Calculated properties

## InGaN2 [No. 65]
HSE06 results
remark: doubtful: it includes the strain energy of another functional's geometry
formation energy per atom: 1.32 eV atom⁻¹

## Fe3Ir [No. 123], +3.6% biaxial (001) strain at constant perpendicular cell length
PBEsol+SOC results
D(E) averaged from about 0.2 eV below to about 0.2 eV above EF: 0.686 states/eV per atom
largest on-site spin moment: 2.765 μ_B
maximum absolute local orbital moment: 0.108 μ_B

## antimony monophosphide [No. 12], 0.5 GPa
mBEEF results
D(E) averaged from about 0.2 eV below to about 0.2 eV above EF: 0.208 states/eV per atom
mean Fermi speed: 10.48 10⁵ m/s

## La4PtO8 [No. 65]
PET-OMAD-S (machine-learned potential) results
volume per atom: 14.7 Å^3/atom

## RhAsS [No. 31]
WC results
remark: doubtful: the gap is so narrow that the bands may be crossed or inverted
calculated bandgap energy: 0.04 eV
measured: RhAsS (phase not stated): band gap 1.2 eV

## SnTi3C2Se2 [No. 156]
SCAN results
D(E) averaged from about 0.2 eV below to about 0.2 eV above EF: 0.366 states/eV per atom

## ZrNbSe3Te [No. 6], under biaxial strain of -3% in the (001) plane
r2SCAN+rVV10 results
D(E) averaged from about 0.4 eV below to about 0.4 eV above EF: 0.459 states/eV per atom
elastic strain energy: 20.39 meV atom⁻¹
mean in-plane normal stress in the tension-positive convention: -4.609 GPa

## HfVN2 [No. 59]
PET-OMat-S (machine-learned potential) results
remark: not the ground state
softest optical mode frequency at q = 0 (negative if unstable): -212.5 1/cm

## Y2Cu2In [P4/mbm], +1.6% uniaxial strain along [110]
HSE06 results
volume per atom: 21.6 Å^3/atom

## β-iron disilicide, under biaxial strain of +3% in the (100) plane
LDA results
calculated bandgap energy: 0.59 eV
measured: unstrained FeSi2 (orthorhombic β, Cmce): band gap 0.85 eV (298 K, direct)

## Ti2IrPtNi2Tl2 [No. 115]
SOGGA results
formation energy per atom: -0.22 eV atom⁻¹

## CoNiInSb [No. 51], under biaxial strain of +1.5% in the (100) plane
PBEsol results
cell parameter a: 4.914 Å
b-axis lattice constant: 4.008 Å
cell parameter along the c axis: 6.897 Å
mass density: 8.659 g/cm3
avg. NN distance rNN: 2.524 Å
minimum first-shell coordination distance d_min of Ni: 2.457 Å